formula & symmetry & functional & mean density of states in a window of roughly ±0.2 eV centred on EF [states/eV per atom] \\
\hline
Ba2Pt2Pd2P3 & No. 119 & TASK & 0.355 \\